- CoFe (space group R-3m, no. 166), +1.5% uniaxial deformation along [0001]: PBE net spin moment 2.05 μB per atom [measured: unstrained CoFe (CuZn type, Pm-3m): saturation moment per atom = 2.35 μB (0 K, ordered state)]
- VZr2CN2 (space group Immm, no. 71): PBE net spin moment 0.02 μB per atom
- VWSe4 (space group P-6m2, no. 187): PBE+D3(BJ) net spin moment 0.14 μB per atom
- Ag6MnO4 (space group P63mc, no. 186): r2SCAN net spin moment 0.19 μB per atom
- ScAu2FeO4 (space group C2/m): vdW-DF-cx net spin moment 0.00 μB per atom
- Ba2FeNbO6 (BFN) (space group Pmm2, no. 25): r2SCAN net spin moment 0.47 μB per atom
- Mn3Zn2Ga (space group P4/mmm, no. 123): PBE net spin moment 1.40 μB per atom
- Fe2Pt3Ni3 (space group P4mm): LAK net spin moment 1.29 μB per atom
- La2FeAlO6 (space group R-3, no. 148): r2SCAN+rVV10 net spin moment 0.25 μB per atom
- CaCr4O8 (space group R-3m, no. 166): PBEsol net spin moment 0.77 μB per atom
- Ru3Ga (space group Fm-3m, no. 225): vdW-DF-C09 net spin moment 0.31 μB per atom
- cubic tricobalt tetraoxide, under +3.6% shear between [001] and [110]: PBE net spin moment 0.00 μB per atom
- FeCoNi2 (space group Fm-3m): LDA net spin moment 1.33 μB per atom
- Li8VO5F (space group P63, no. 173): PBE+U net spin moment 0.13 μB per atom
- KCrAs2O7 (space group C2), -4.5% biaxial strain in the (001) plane: revTPSS net spin moment 0.27 μB per atom
- KLiMn3Se6 (space group C2, no. 5), under 12 GPa pressure: PBEsol net spin moment 0.08 μB per atom
- AgCuMn2As2 (space group Pm, no. 6), +1.5% uniaxial deformation along [100]: LDA net spin moment 0.00 μB per atom
- BaMn2P2 (space group P-3m1, no. 164): LDA net spin moment 0.57 μB per atom
- L21 Ru2FeSn, +2.4% biaxial strain in (001), no Poisson relaxation: PBEsol net spin moment 1.04 μB per atom [measured: unstrained Ru2FeSn (Heusler, Fm-3m): saturation moment per atom = 0.825 μB (77 K, in a field of 7 kOe)]
- Cs2Mn4O9 (space group I-42d, no. 122): r2SCAN net spin moment 0.80 μB per atom
- MgMnBO4 (space group Ccc2, no. 37): PBE+U net spin moment 0.00 μB per atom
- FeB (iron monoboride) (space group Pnma, no. 62), +2.4% uniaxial deformation along [010]: PBEsol net spin moment 0.54 μB per atom [measured: unstrained FeB (FeB type, Pnma): saturation moment per atom = 0.56 μB (bulk magnetic measurements)]
- Co2Ni3Cu3 (space group P4mm, no. 99), biaxial ε_∥ = +1%, (110) plane: PBEsol (remark: doubtful) net spin moment 0.58 μB per atom
- RhCo (space group R-3m, no. 166), biaxial ε_∥ = +3.6%, (11-20) plane: PW91 net spin moment 1.19 μB per atom
- FeBi2Se4, sheet: MS2 net spin moment 0.57 μB per atom
- Ag2MnSn (space group Fm-3m, no. 225), with the lattice vectors of Ni2MnSn: PBEsol net spin moment 0.88 μB per atom
- MnCoNi6 (space group P4/mmm, no. 123), +1.6% biaxial strain in (001), no Poisson relaxation: PBEsol net spin moment 1.11 μB per atom
- monoclinic Cr3Se4 (space group C2/m), +0.8% uniaxial strain along [010]: PBE net spin moment 1.43 μB per atom
- Co5Pt2Cu (space group P3m1, no. 156), biaxial ε_∥ = +1.5%, (0001) plane: LDA net spin moment 1.09 μB per atom
- MnTi2HfO6 (space group R3, no. 146): PBEsol (remark: doubtful) net spin moment 0.30 μB per atom
- BaSrMn2O6 (space group P-6m2, no. 187), -2.4% uniaxial deformation along [1-100]: rSCAN (remark: not the ground state) net spin moment 0.60 μB per atom
- TiVO4 (space group I-4m2, no. 119), +3.6% uniaxial deformation along [001]: PBEsol net spin moment 0.17 μB per atom